crystal & case & functional & shortest bond length Hf-O [Å] & longest bond length Hf-O [Å] & bond length Hf-N (to the adsorbate) [Å] \\
\hline
bare monoclinic HfO2(-111) & surface Hf atom (bonded to 6 O, and to N of the adsorbate; 1.3 Å below the adsorbate-free surface's top heavy atom) beside intact adsorbed pyridine, coverage 0.76 per nm² & r2SCAN+rVV10 & 2.07 & 2.21 & 2.37 \\